Simulation summary

Rb3Zr2I7 [Pmma] was studied in r2SCAN+rVV10, where its formation energy equals -1.3 eV/atom. Within r2SCAN+rVV10, In5Al3Te12 [P1] is found to have a formation energy of -0.5 eV/atom.